DFT results

[DFT-HSE06] β-silicon nitride, C replacing N, on the N site with 3 Si neighbours at a mean 1.74 Å, net spin 1 μB at charge 0 and 0 μB at charge -1, in a metastable form at charge 0 (remark: such values missed their lab check): lattice relaxation energy in charge state 0, starting from the relaxed structure of charge state -1 = 0.78 eV, Huang–Rhys S of the final charge state 0 after a vertical transition at the geometry of charge state -1 = 9.2, effective vibrational energy ħΩ of the charge 0 state along the 0/-1 configuration coordinate = 75 meV, lattice relaxation energy in charge state -1, starting from the relaxed structure of charge state 0 = 0.81 eV, Huang–Rhys S of the final charge state -1 after a vertical transition at the geometry of charge state 0 = 9.2, effective vibrational energy ħΩ of the charge -1 state along the 0/-1 configuration coordinate = 80 meV
[HISS] diamond cubic silicon (Fd-3m), Pt substitutional, net spin 1 μB at charge +1 and 0 μB at charge 0 (remark: the spin is unsure; such values missed their lab check): lattice relaxation energy in charge state +1, starting from the relaxed structure of charge state 0 = 0.18 eV, Huang–Rhys S of the final charge state +1 after a vertical transition at the geometry of charge state 0 = 13, effective vibrational energy ħΩ of the charge +1 state along the +1/0 configuration coordinate = 14 meV, lattice relaxation energy in charge state 0, starting from the relaxed structure of charge state +1 = 0.19 eV, Huang–Rhys S of the final charge state 0 after a vertical transition at the geometry of charge state +1 = 9.5, effective vibrational energy ħΩ of the charge 0 state along the +1/0 configuration coordinate = 20 meV
[DD-r2SCAN] m-hafnium oxide, C replacing O, on the O site with 4 Hf neighbours at a mean 2.20 Å, net spin 1 μB at charge -1 and 0 μB at charge -2 (remark: one charge is never the lowest (negative U); such values missed their lab check): lattice relaxation energy in charge state -1, starting from the relaxed structure of charge state -2 = 1.00 eV, Huang–Rhys S of the final charge state -1 after a vertical transition at the geometry of charge state -2 = 27, effective vibrational energy ħΩ of the charge -1 state along the -1/-2 configuration coordinate = 31 meV, lattice relaxation energy in charge state -2, starting from the relaxed structure of charge state -1 = 1.02 eV, Huang–Rhys S of the final charge state -2 after a vertical transition at the geometry of charge state -1 = 26, effective vibrational energy ħΩ of the charge -2 state along the -1/-2 configuration coordinate = 32 meV
[HISS] alpha-quartz silica, H–As complex (H_i–As_Si), net spin 1 μB at charge +1 and 0 μB at charge 0, in a metastable form at charge 0 (remark: one charge is never the lowest (negative U); such values missed their lab check): lattice relaxation energy in charge state +1, starting from the relaxed structure of charge state 0 = 1.68 eV, Huang–Rhys S of the final charge state +1 after a vertical transition at the geometry of charge state 0 = 56, effective vibrational energy ħΩ of the charge +1 state along the +1/0 configuration coordinate = 25 meV, lattice relaxation energy in charge state 0, starting from the relaxed structure of charge state +1 = 2.04 eV, Huang–Rhys S of the final charge state 0 after a vertical transition at the geometry of charge state +1 = 74, effective vibrational energy ħΩ of the charge 0 state along the +1/0 configuration coordinate = 24 meV
[DFT-HSE06] 4H-silicon carbide, Mo in an interstitial position, net spin 3 μB at charge +3 and 2 μB at charge +2 (remark: the spin is unsure; such values missed their lab check): lattice relaxation energy in charge state +3, starting from the relaxed structure of charge state +2 = 0.33 eV, Huang–Rhys S of the final charge state +3 after a vertical transition at the geometry of charge state +2 = 5.9, effective vibrational energy ħΩ of the charge +3 state along the +3/+2 configuration coordinate = 48 meV, lattice relaxation energy in charge state +2, starting from the relaxed structure of charge state +3 = 0.34 eV, Huang–Rhys S of the final charge state +2 after a vertical transition at the geometry of charge state +3 = 5.9, effective vibrational energy ħΩ of the charge +2 state along the +3/+2 configuration coordinate = 49 meV
[DFT-HSE06] wurtzite gallium nitride, H–vacancy complex (H_i–V_Ga), net spin 1 μB at charge +1 and 2 μB at charge 0 (remark: the spin is unsure; may be a broken-symmetry spin state; such values missed their lab check): lattice relaxation energy in charge state +1, starting from the relaxed structure of charge state 0 = 0.61 eV, Huang–Rhys S of the final charge state +1 after a vertical transition at the geometry of charge state 0 = 16, effective vibrational energy ħΩ of the charge +1 state along the +1/0 configuration coordinate = 33 meV, lattice relaxation energy in charge state 0, starting from the relaxed structure of charge state +1 = 0.46 eV, Huang–Rhys S of the final charge state 0 after a vertical transition at the geometry of charge state +1 = 12, effective vibrational energy ħΩ of the charge 0 state along the +1/0 configuration coordinate = 31 meV